DFT results

At the RPBE//rev-vdW-DF2 level, the reaction Ir(Me-amd)* + H* → Ir* + HMe-amd* on Al/Ir-terminated IrAl(110) (HMe-amd: N,N'-dimethylacetamidine, Me-amd: N,N'-dimethylacetamidinate) (remark: this method puts whole depositions too far uphill) shows a reaction energy relative to isolated adsorbed species, without coadsorbate interactions of 1.28 eV.
At the RPBE//rev-vdW-DF2 level, the elementary step CH3CH2CH2* + * → CH3CH2CH* + H* on Ru(0001) (remark: not checked against measurements) shows a reaction energy relative to isolated adsorbed species, without coadsorbate interactions of -0.56 eV.
According to rev-vdW-DF2//r²SCAN+rVV10, the reaction butanal → C4H7O* + H* (as an enolate) on Cu2O(100) with 5.6 bridging OH/nm² (model of native copper oxide) (1.43 nm² cell) (remark: not checked against measurements) has a reaction energy from the separated reactants to the adsorbed products, with the surface annealed of -0.30 eV.
At the PBE0-D3(BJ) on r²SCAN+rVV10 geometries level, the reaction Si-O + HF → Si-F + H-O of one molecule with one Si-O bond in amorphous organosilicate dielectric (SiCOH) averaging 0.33 methyl groups per silicon atom (simulated as Si30C10O55H30) (mean over 3 typical bonds) (remark: the same calculation in r2SCAN+rVV10 missed its lab check on reaction energies; the glass is a bond-switching model) shows a reaction energy ΔE referenced to the isolated molecule and the bare glass, negative if favorable of 0.12 eV.
According to RPBE//r²SCAN+rVV10, the reaction Cl* + H* → HCl(g) (recombinative desorption; both atoms leave one Si atom) with both atoms from the first of two neighbouring top atoms that aren't dimerised (SiH-Cl and SiH-H) on otherwise H-covered silicon(001)-2×1, strained by +1.5% in-plane (2.44 nm² cell) (remark: not checked against measurements) has an E_rxn to fully separated products of 1.91 eV, an energy of reaction to the adsorbed products (desorption not included) of 1.88 eV and an E_des of the gaseous product of 0.03 eV.
At the RPBE//rev-vdW-DF2 level, the reaction CCHCHC* + O* → CCHCC* + OH* on Mo(110) (remark: not checked against measurements) shows a reaction energy relative to isolated adsorbed species, without coadsorbate interactions of 1.18 eV.
At the r²SCAN+rVV10//rev-vdW-DF2 level, the surface step Cu(CH3)* + H* → Cu* + CH4* on the Cu(111) surface (remark: this method puts whole depositions too far uphill) shows a reaction energy relative to isolated adsorbed species, without coadsorbate interactions of -0.39 eV.
At the optB88-vdW//rev-vdW-DF2 level, the reaction CHCHCHCH* → CHCHCCH* + H* on Si-terminated hexagonal MoSi2(10-11) (remark: not checked against measurements) shows a reaction energy relative to isolated adsorbed species, without coadsorbate interactions of -0.34 eV.
According to HSE06-D3(BJ)//r²SCAN+rVV10, the reaction O-H* + HfCp2Me2 → O-Hf(C5H5)2Me* + CH4 (HfCp2Me2 = bis(cyclopentadienyl)dimethylhafnium) at a full inhibitor layer of butanethiol (bound by BuSH + OH* → C4H9S* + H2O; 3.3 per nm²), less one molecule per cell, on amorphous HfO2 with 6.7 OH per nm² (1.19 nm² cell) (remark: not checked against measurements; one patch of a glass that a learned potential made) has a ΔE, separated reactants → adsorbed products of -2.69 eV and a reaction energy from the separated reactants to the separated products of -2.57 eV.
According to optB88-vdW//r²SCAN+rVV10, the reaction N-H* + RuCpEt(CO)2 → N-Ru(C5H5)(CO)2* + C2H6 (RuCpEt(CO)2 = dicarbonyl(cyclopentadienyl)(ethyl)ruthenium) on amorphous Si3N4 with 4.3×10¹⁴ cm⁻² NH2 and 4.3×10¹⁴ cm⁻² NH (1.16 nm² cell) (remark: not checked against measurements; its edge-sharing tetrahedra may be unusually reactive; one patch of a glass that a learned potential made; the slab has a lower form) has a ΔE, separated reactants → adsorbed products of 0.27 eV, a reaction energy from the separated reactants to the separated products of 0.68 eV, an overall reaction energy, separated reactants to separated products (annealed surface) of 0.37 eV and a product desorption energy of 0.41 eV.
At the rev-vdW-DF2 level, the reaction CH3OH* → CH3O* + H* on Si-terminated tetragonal WSi2(112) (remark: not checked against measurements) shows a reaction energy relative to isolated adsorbed species, without coadsorbate interactions of -1.42 eV.
At the rev-vdW-DF2 level, SiH3Cl* → SiH2Cl* + H* on the Si-terminated Mo5Si3(110) surface (remark: not checked against measurements) shows a reaction energy relative to isolated adsorbed species, without coadsorbate interactions of -0.74 eV.
At the rev-vdW-DF2 level, the elementary step CNH* + * → CN* + H* on Rh(111) (remark: not checked against measurements) shows a reaction energy relative to isolated adsorbed species, without coadsorbate interactions of 0.21 eV.
According to r²SCAN+rVV10//rev-vdW-DF2, AlHCl* → AlCl* + H* on the Al-terminated Al3Ti(110) surface (remark: this method puts whole depositions too far uphill) has a reaction energy relative to isolated adsorbed species, without coadsorbate interactions of 0.07 eV.
At the RPBE//rev-vdW-DF2 level, the surface step IrHCl2* + H* → IrCl2* + H2* on the (111) face of iridium (remark: this method puts whole depositions too far uphill; a bond is so stretched that an adsorbate may be little more than its pieces) shows a reaction energy relative to isolated adsorbed species, without coadsorbate interactions of 0.91 eV.
According to r²SCAN+rVV10//rev-vdW-DF2, the splitting of surface-bound SiHN(C(CH3)(NCH3))(CH3) into surface-bound SiN(C(CH3)(NCH3))(CH3) and one H adatom on the CoSi2(111) slab terminated by silicon (remark: not checked against measurements) has a reaction energy relative to isolated adsorbed species, without coadsorbate interactions of -0.60 eV.
At the r²SCAN+rVV10//rev-vdW-DF2 level, formation of cyclo[CCHCH2CHCHCH]* and H* from cyclo[CCHCH2CH2CHCH]* on the Co(0001) facet (remark: not checked against measurements) shows a reaction energy relative to isolated adsorbed species, without coadsorbate interactions of -0.34 eV.
According to PBE0-D3(BJ) on r²SCAN+rVV10 geometries, the reaction Si-O + H2O → Si-OH + H-O of one molecule with one Si-O bond in SiO2 (amorphous) (at one 1.63 Å bond picked for a low transition state, with the attacked Si bonded to 4 O, and the leaving O to 2 Si at an angle of 117° to the bond) (remark: the same calculation in r2SCAN+rVV10 missed its lab check on reaction energies; a learned potential made the glass; the attacked bond doesn't fully break) has a reaction energy ΔE referenced to the isolated molecule and the bare glass, negative if favorable of -0.11 eV.
At the rev-vdW-DF2 level, the reaction NH3* + I* → NH2* + HI* on Al/Rh-terminated RhAl(110) (remark: not checked against measurements) shows a reaction energy relative to isolated adsorbed species, without coadsorbate interactions of 1.72 eV.
At the optB88-vdW//rev-vdW-DF2 level, bond cleavage in CH2CH* yielding CH2C* and H* on the Mo/N-terminated (001) facet of β-phase Mo2N (remark: not checked against measurements) shows a reaction energy relative to isolated adsorbed species, without coadsorbate interactions of -0.52 eV.
At the HSE06-D3(BJ)//r²SCAN+rVV10 level, the reaction O-H* + SiMe3(NMe2) → O-SiMe3* + HNMe2 (SiMe3(NMe2) = (dimethylamino)trimethylsilane) on Si0.5Ge0.5(100), with OH on each dimer's Si and H on its Ge, on alternate sides of the row (1.22 nm² cell) (remark: not checked against measurements; one random arrangement of the alloy) shows a ΔE, separated reactants → adsorbed products of -1.45 eV, a reaction energy from the separated reactants to the separated products of -1.10 eV and a product desorption energy of 0.35 eV.
At the RPBE//rev-vdW-DF2 level, SiF3I(ads) → SiF3(ads) + I(ads) on C54-TiSi2(131) (Si/Ti termination, a < b < c) (remark: not checked against measurements) shows a reaction energy relative to isolated adsorbed species, without coadsorbate interactions of -1.77 eV.
According to r²SCAN+rVV10//rev-vdW-DF2, the reaction W((CH3)3CN)2(N(CH3)2)2* → W((CH3)3CN)2(N(CH3)2)* + N(CH3)2* on W(110) (remark: this method puts whole depositions too far uphill) has a reaction energy relative to isolated adsorbed species, without coadsorbate interactions of -1.11 eV.
At the r²SCAN+rVV10//rev-vdW-DF2 level, the reaction SiHCl3* → SiHCl2* + Cl* on Si-terminated IrSi(011) (axes b < a < c) (remark: not checked against measurements) shows a reaction energy relative to isolated adsorbed species, without coadsorbate interactions of -2.07 eV.
According to r²SCAN+rVV10//rev-vdW-DF2, the reaction Al(CH3CH(CH2)CH3)I2* → Al(CH3CH(CH2)CH3)I* + I* on Al/Sc-terminated Al3Sc(111) (remark: this method puts whole depositions too far uphill) has a reaction energy relative to isolated adsorbed species, without coadsorbate interactions of -0.19 eV.
At the r²SCAN+rVV10//rev-vdW-DF2 level, the reaction Zn(C2H5)(acac)* → Zn(acac)* + C2H5* on Ni(111) (acac: acetylacetonate) (remark: this method puts whole depositions too far uphill) shows a reaction energy relative to isolated adsorbed species, without coadsorbate interactions of -0.09 eV.
At the RPBE//r²SCAN+rVV10 level, the ligand transfer F* + Zn(C2H5)2 → C2H5* + ZnF(C2H5), which hands C2H5 to a top Ga atom (originally bonded to 3 F and 2 O) on fluorinated β-Ga2O3(010), θ(F) = 11.6 nm⁻² (1.37 nm² cell) (remark: not checked against measurements; the surface is metastable, as it has a lower form) shows an energy of the adsorbed product state with respect to the separated reactants of -0.26 eV and an overall reaction energy for the lowest-energy surface structure found, separated reactants to separated products of -0.60 eV.
According to optB88-vdW//rev-vdW-DF2, the fragmentation of adsorbed CH3N(CH3)CH2CHN(CH2)CH2 into CH2CHN(CH2)CH2 and N(CH3)2 adspecies on Si-terminated NiSi2(111) (remark: not checked against measurements) has a reaction energy relative to isolated adsorbed species, without coadsorbate interactions of -0.80 eV.
At the optB88-vdW//rev-vdW-DF2 level, SiBr2I* → SiBrI* + Br* on the Si-terminated TaSi2(10-12) surface (remark: not checked against measurements) shows a reaction energy relative to isolated adsorbed species, without coadsorbate interactions of -0.19 eV.